Simulation summary

ordered Cd$_{2}$Sn$_{0.5}$Si$_{0.5}$O$_{4}$ [P2/m], P = 4.5 GPa | r2SCAN meta-GGA | conduction-band effective mass: 0.21 mₑ
Mg5Cd [Amm2] | r2SCAN meta-GGA | K$_{0}$: 43 GPa